{"formula": "As1 P1 Si1 Zn1", "sg": "I212121", "xc": "r2SCAN meta-GGA", "rms displacement at 298 K (As, a) [Å]": 0.080, "rms displacement at 298 K (As, b) [Å]": 0.081, "rms displacement at 298 K (As, c) [Å]": 0.080, "rms displacement at 298 K (P, a) [Å]": 0.080, "rms displacement at 298 K (P, b) [Å]": 0.080, "rms displacement at 298 K (P, c) [Å]": 0.081}
{"formula": "Ag2 Ba2 Se5 Th1", "sg": "C2/m", "xc": "r2SCAN+rVV10", "rms displacement at 298 K (Ag, a) [Å]": 0.136, "rms displacement at 298 K (Ag, b) [Å]": 0.138, "rms displacement at 298 K (Ag, c) [Å]": 0.130, "rms displacement at 298 K (Ba, a) [Å]": 0.122, "rms displacement at 298 K (Ba, b) [Å]": 0.103, "rms displacement at 298 K (Ba, c) [Å]": 0.150}
{"formula": "Nb1 Sb2", "sg": "C2/m", "xc": "r2SCAN meta-GGA", "rms displacement at 298 K (Nb, a) [Å]": 0.059, "rms displacement at 298 K (Nb, b) [Å]": 0.063, "rms displacement at 298 K (Nb, c) [Å]": 0.059, "rms displacement at 298 K (Sb, a) [Å]": 0.066, "rms displacement at 298 K (Sb, b) [Å]": 0.073, "rms displacement at 298 K (Sb, c) [Å]": 0.068}
{"formula": "ussingite (Na2AlSi3O8(OH))", "xc": "r2SCAN meta-GGA", "rms displacement at 298 K (Na, a) [Å]": 0.138, "rms displacement at 298 K (Na, b) [Å]": 0.130, "rms displacement at 298 K (Na, c) [Å]": 0.120, "rms displacement at 298 K (Al, a) [Å]": 0.078, "rms displacement at 298 K (Al, b) [Å]": 0.077, "rms displacement at 298 K (Al, c) [Å]": 0.082}
{"formula": "Ca2 O5 W1", "sg": "C2", "xc": "r2SCAN meta-GGA", "rms displacement at 298 K (O, a) [Å]": 0.095, "rms displacement at 298 K (O, b) [Å]": 0.113, "rms displacement at 298 K (O, c) [Å]": 0.094}
{"formula": "InSnMoO6", "sg": "P42nm", "xc": "r2SCAN+U", "rms displacement at 298 K (O, c) [Å]": 0.067, "rms displacement at 298 K (O, perpendicular to c) [Å]": 0.079}
{"formula": "Lu6Ge4O17", "sg": "P2/c", "xc": "r2SCAN meta-GGA", "rms displacement at 298 K (Lu, a) [Å]": 0.070, "rms displacement at 298 K (Lu, b) [Å]": 0.071, "rms displacement at 298 K (Lu, c) [Å]": 0.068, "rms displacement at 298 K (Ge, a) [Å]": 0.064, "rms displacement at 298 K (Ge, b) [Å]": 0.064, "rms displacement at 298 K (Ge, c) [Å]": 0.069}
{"formula": "Ba1 F1 Sc1 Se2", "sg": "P4/mmm", "xc": "r2SCAN meta-GGA", "rms displacement at 298 K (F, c) [Å]": 0.076, "rms displacement at 298 K (F, perpendicular to c) [Å]": 0.139}
{"formula": "Ag1 F6 In1 Ni1", "sg": "P-31c", "xc": "r2SCAN+U", "rms displacement at 298 K (F, c) [Å]": 0.159, "rms displacement at 298 K (F, perpendicular to c) [Å]": 0.135}
{"formula": "B3 Cs1 O5", "sg": "P212121", "xc": "r2SCAN meta-GGA", "rms displacement at 298 K (Cs, a) [Å]": 0.136, "rms displacement at 298 K (Cs, b) [Å]": 0.158, "rms displacement at 298 K (Cs, c) [Å]": 0.175, "rms displacement at 298 K (B, a) [Å]": 0.117, "rms displacement at 298 K (B, b) [Å]": 0.083, "rms displacement at 298 K (B, c) [Å]": 0.114}
{"formula": "Na2 O6 Sn1 Te1", "sg": "P21/c", "xc": "r2SCAN meta-GGA", "rms displacement at 298 K (Na, a) [Å]": 0.095, "rms displacement at 298 K (Na, b) [Å]": 0.100, "rms displacement at 298 K (Na, c) [Å]": 0.101, "rms displacement at 298 K (Sn, a) [Å]": 0.053, "rms displacement at 298 K (Sn, b) [Å]": 0.052, "rms displacement at 298 K (Sn, c) [Å]": 0.053}
{"formula": "Cr1 O1 Se1", "sg": "C2/m", "xc": "r2SCAN meta-GGA", "rms displacement at 298 K (Cr, a) [Å]": 0.070, "rms displacement at 298 K (Cr, b) [Å]": 0.071, "rms displacement at 298 K (Cr, c) [Å]": 0.061, "rms displacement at 298 K (O, a) [Å]": 0.078, "rms displacement at 298 K (O, b) [Å]": 0.080, "rms displacement at 298 K (O, c) [Å]": 0.063}